DFT results

Compound  Space group  System  Theory  Remark  Lowest-lying phonon scattering resonance frequency, phase-shift derived, sharp or broad [THz]
4H-carborundum  -  silicon monovacancy (V_Si), 4H polytype, quasi-cubic (k) Si site, charge +2  PBEsol (partly with r2SCAN force constants) + T-matrix  not checked against measurements; the defect's scattering is probably a little low; a charged defect's resonance can depend on the cell's size; the change in the bonds probably reaches beyond the atoms calculated; rough, as its electronic state depends on the k-points; a lower structure may have been missed; this charge state may not be the stable one; sensitive to a small gap between the defect's levels  7.3
BN  F-43m  Hf on B's site, charge +1  HSE06 (partly with r2SCAN force constants) + T-matrix  not checked against measurements; the defect's scattering is probably a little low; a charged defect's resonance can depend on the cell's size; from a small supercell, whose images affect the defect strongly  3.5